When TiBrCl [P-3m1] (NSP calculation) is calculated with HSE06+D3, the calculated smallest direct band-gap energy Eg,dir is 1.48 eV and the D_calc is 4.62 g/cm³.